Computed values

* Lu2C2N4O (#15): DFT (PBEsol) (remark: doubtful) mean electron effective mass 0.99 electron masses
* ordered Sc0.6Al0.4N (#119): r2SCAN+rVV10 mean electron effective mass 0.89 electron masses
* Al5Ga3N8 (C222), +1.5% uniaxial strain along [100]: DFT (PBEsol) mean electron effective mass 0.33 electron masses
* Sn2PtS3Se3 (#156): r2SCAN+D3(BJ) mean electron effective mass 0.42 electron masses
* CaAl2ZrO6 (#155): DFT (PBEsol) mean electron effective mass 1.70 electron masses
* B2S2O9 (C2), +1% biaxial strain in the (001) plane: r2SCAN+D3(BJ) mean electron effective mass 0.64 electron masses
* Bi2GeN2O2 (#164): SCAN mean electron effective mass 0.41 electron masses
* SrO (P63/mmc): DFT (PBEsol) mean electron effective mass 0.69 electron masses [measured: SrO (Fm-3m): electron mass 0.77 m_e (polaron, Hall mobility)]
* Mg3Pb3Se5Te (#156), on the lattice of Mg3Cd3Se5Te: HLE16 mean electron effective mass 0.79 electron masses
* NaLiV2Se3S (C2/m): HSE06 hybrid DFT mean electron effective mass 0.57 electron masses
* BaAl2O4 (P6322), +1.2% biaxial strain in the (0001) plane: HSE06 hybrid DFT mean electron effective mass 0.44 electron masses
* anticotunnite lithia: DFT (PBEsol) mean electron effective mass 0.79 electron masses